Formula & Space group & Theory & Result \\
\hline
orthorhombic strontium calcium zinc phosphide SrCaZnP$_2$ & Cmc2$_1$, orthorhombic & r²SCAN & elastic shear modulus 36.1 GPa; elastic modulus 88.8 GPa; Poisson's ratio 0.23; crystal density 3.63 g/cm^3; incompressibility K 52.7 GPa; universal anisotropy index A^U 0.66 \\
cubic intermetallic MgZrPtCu & F$\bar{4}$3m, cubic & r²SCAN & DOS(E$_F$) (with SOC) 0.61 per eV per atom; atomization energy per atom with SOC 4.72 eV per atom \\
triclinic C$_{17}$H$_{12}$ClNO$_5$ & P$\bar{1}$, triclinic & r2SCAN+rVV10 & d$_{NN}$(C–H) 1.08 Å; d$_{NN}$(C–O) 1.21 Å; distance between nearest carbon atoms 1.37 Å; d$_{NN}$(C–N) 1.38 Å; d$_{NN}$(C–Cl) 1.74 Å \\
C5H4BF3N2O3 & Pca21 & r2SCAN+rVV10 & average Bader charge of C 0.29 e; average Bader charge of H 0.19 e; average Bader charge of B 2.50 e; average Bader charge of O -0.59 e; average Bader charge of N -0.18 e; average Bader charge of F -0.86 e \\